| compound | system | method | shortest O_ads–W_surf bond distance [Å] |
|---|---|---|---|
| O₃ on the bare tungsten (110) surface | coverage 0.88 per nm², reacted: split into 3 × O (on W), 2 O-O bonds opened | r²SCAN+rVV10 | 2.03 |